Compound; Space group; Case; Method; Remark; Result
ordered Mg2In2.5Ga0.5(101) surface; No. 123; t_film = 12.8 Å; N12; doubtful: the cells may differ in a second way, such as a distortion that only some of them made, so their differences needn't come from the stated change; D(E) averaged from about 0.2 eV below to about 0.2 eV above EF 0.473 states/eV per atom
VNi; P4/nmm; (100) surface, 8.8 Å film; DFT (r2SCAN); -; D(E) averaged from about 0.2 eV below to about 0.2 eV above EF 1.220 states/eV per atom
gadolinium monobismuthide(001) surface; No. 225; t_film = 15.7 Å; hybrid DFT (HSE06); doubtful; "D(E) averaged from about 0.2 eV below to about 0.2 eV above EF 0.082 states/eV per atom; spin polarisation in the vicinity of the Fermi level 42.59 %"
Hf2AlB6 (hafnium aluminum boride); No. 191; -; DFT (r2SCAN); -; D(E) averaged from about 0.2 eV below to about 0.2 eV above EF 0.133 states/eV per atom
intermetallic BaAu2InSn; No. 119; -; HSEsol; -; D(E) averaged from about 0.2 eV below to about 0.2 eV above EF 0.389 states/eV per atom
intermetallic Nb5Mo4Co(110) surface; No. 123; t_film = 4.5 Å; DFT (r2SCAN); doubtful; D(E) averaged from about 0.2 eV below to about 0.2 eV above EF 1.273 states/eV per atom
ZrCoGe (zirconium cobalt germanide); No. 62; (001) facet, t_film = 3.6 Å; DFT (LDA); -; D(E) averaged from about 0.2 eV below to about 0.2 eV above EF 1.142 states/eV per atom
Gd2AgZn; P4/mmm; (110) surface, 5.1 Å film; DFT (r2SCAN); -; "D(E) averaged from about 0.2 eV below to about 0.2 eV above EF 0.958 states/eV per atom; spin polarisation in the vicinity of the Fermi level 27.30 %; maximum site-projected spin moment 7.089 μB"
intermetallic LaPtAuAl2(100) surface; No. 129; t_film = 6.6 Å; GAM; -; D(E) averaged from about 0.2 eV below to about 0.2 eV above EF 0.855 states/eV per atom
intermetallic RuIn3; -; thin (100)-oriented layer, ~10 Å thick, outermost In replaced by Tl; vdW-DF; -; "D(E) averaged from about 0.2 eV below to about 0.2 eV above EF 0.772 states/eV per atom; spin polarisation in the vicinity of the Fermi level 2.78 %; maximum site-projected spin moment 0.301 μB"
Ta5Mn4Rh; P4/mmm; (101) surface, 11.8 Å film; hybrid DFT (HSE06); -; "D(E) averaged from about 0.2 eV below to about 0.2 eV above EF 0.349 states/eV per atom; spin polarisation in the vicinity of the Fermi level 6.55 %; maximum site-projected spin moment 4.326 μB"
intermetallic Mn3Co7(101) surface; No. 123; t_film = 7.2 Å; hybrid DFT (HSE06); "not the ground state; doubtful: the run may have ended in a false, metastable or unconverged electronic or spin state"; "D(E) averaged from about 0.2 eV below to about 0.2 eV above EF 0.262 states/eV per atom; spin polarisation in the vicinity of the Fermi level -1.19 %"
intermetallic IrPtSn4(101) surface; No. 123; t_film = 3.7 Å; hybrid DFT (HSE06); doubtful; D(E) averaged from about 0.2 eV below to about 0.2 eV above EF 0.483 states/eV per atom
BaYAg2; P4/mmm; -; DFT (PBEsol); -; "D(E) averaged from about 0.2 eV below to about 0.2 eV above EF 0.837 states/eV per atom; ⟨vF⟩ 4.258 10⁵ m/s; shear modulus (VRH average) 20.25 GPa; polycrystalline Young's modulus (Hill) 52.80 GPa; elastic stiffness coefficient c11 65.87 GPa; elastic stiffness coefficient c12 35.19 GPa"
intermetallic NbV5W4; No. 123; -; r2SCAN+SOC; -; D(E) averaged from about 0.2 eV below to about 0.2 eV above EF 1.010 states/eV per atom
intermetallic MgZr4Cu; No. 123; -; DFT (r2SCAN); -; D(E) averaged from about 0.2 eV below to about 0.2 eV above EF 0.717 states/eV per atom
Ti2Ni3Si4 (titanium nickel silicide); No. 64; (110) facet, t_film = 7.0 Å; WC; -; D(E) averaged from about 0.2 eV below to about 0.2 eV above EF 0.548 states/eV per atom
HfCoSi (hafnium cobalt silicide); No. 62; (001) facet, t_film = 7.0 Å; BEEF-vdW; -; D(E) averaged from about 0.2 eV below to about 0.2 eV above EF 0.941 states/eV per atom
SrAuAs; P-6m2; (11-20) surface, 6.7 Å film; r2SCAN+SOC; -; D(E) averaged from about 0.2 eV below to about 0.2 eV above EF 0.184 states/eV per atom
intermetallic Ti2Pd2In(100) surface; No. 127; t_film = 14.7 Å; SOGGA; -; D(E) averaged from about 0.2 eV below to about 0.2 eV above EF 1.079 states/eV per atom
intermetallic ZnGa4Al5(110) surface; No. 10; t_film = 8.1 Å; DFT (PBEsol); doubtful; D(E) averaged from about 0.2 eV below to about 0.2 eV above EF 0.389 states/eV per atom
Si3CSn2; Cm; (010) surface, 5.8 Å film; hybrid DFT (HSE06); -; D(E) averaged from about 0.2 eV below to about 0.2 eV above EF 0.239 states/eV per atom
intermetallic Ti3Ir2Zn3; No. 189; -; rev-vdW-DF2; -; D(E) averaged from about 0.2 eV below to about 0.2 eV above EF 0.600 states/eV per atom
intermetallic Sc3TiIr4(110) surface; No. 123; t_film = 4.4 Å; DFT (PBEsol); -; D(E) averaged from about 0.2 eV below to about 0.2 eV above EF 0.597 states/eV per atom
LiNi2Si (lithium nickel silicide); -; thin (110)-oriented layer, ~10 Å thick, outermost Li replaced by Mg; rMS-RPBEl; doubtful; D(E) averaged from about 0.2 eV below to about 0.2 eV above EF 0.559 states/eV per atom
SrPd2Sb2 (strontium palladium antimonide); -; thin (100)-oriented layer, ca. 14 Å thick; DFT (r2SCAN); -; D(E) averaged from about 0.2 eV below to about 0.2 eV above EF 0.449 states/eV per atom
intermetallic Nb5VW4(101) surface; No. 123; t_film = 6.3 Å; HISS; -; D(E) averaged from about 0.2 eV below to about 0.2 eV above EF 0.683 states/eV per atom
ThCr2Si2-type BaRu2As2; I4/mmm; (101) surface, 7.8 Å film; DFT (r2SCAN); -; D(E) averaged from about 0.2 eV below to about 0.2 eV above EF 0.781 states/eV per atom
intermetallic Ni2AuIn(10-10) surface; No. 183; t_film = 10.2 Å; HSEsol; -; D(E) averaged from about 0.2 eV below to about 0.2 eV above EF 0.350 states/eV per atom
intermetallic MnCu2Zn6(001) surface; No. 12; t_film = 11.3 Å; hybrid DFT (HSE06); not the ground state; "D(E) averaged from about 0.2 eV below to about 0.2 eV above EF 0.305 states/eV per atom; maximum site-projected spin moment 4.163 μB"
beta-niobium hemicarbide(10-10) surface; -; t_film = 10.9 Å; DFT (PBEsol); -; D(E) averaged from about 0.2 eV below to about 0.2 eV above EF 0.608 states/eV per atom
CeRh2Sn2; P4/nmm; -; DFT (PBEsol); -; "D(E) averaged from about 0.2 eV below to about 0.2 eV above EF 1.707 states/eV per atom; spin polarisation in the vicinity of the Fermi level 57.86 %; maximum site-projected spin moment 0.666 μB"